First-principles data

When the sessile 1/6⟨20-23⟩ partial bounding an I1 basal stacking fault in AlN (P63mc, #186) (Burgers vector 1/6⟨2-203⟩, line along ⟨11-20⟩, fault plane (0001), lowest core structure found, dipole array with cores 16 Å apart) is calculated with r2SCAN (remark: not checked against measurements), the shortest Al–N bond at the N dislocation core is 1.77 Å, the d_max(Al–N) at the N core is 2.10 Å and the d(N-N) at the N core is 1.58 Å.